Ga4NP2As (Pmm2), on the lattice of Ga4NP2Sb / HSE06 / min. optical phonon freq. at Γ (imag. as negative): 76.54 cm^-1
SiBr$_{4}$ (I$\bar{4}$2m) / rev-vdW-DF2 (remark: without LO-TO splitting) / top zone-centre optical mode: 450 cm^-1